First-principles data

At the RPBE on r2SCAN geometries level, an extra Ga atom in amorphous Cu50Zr50 (relaxed from the largest voids, mean over sites) (remark: the same calculation in r2SCAN missed its lab check; a learned potential made the glass; other atoms move most in some hops; single hops understate the barrier to diffusion) shows a barrier of the easiest single hop of 0.74 eV.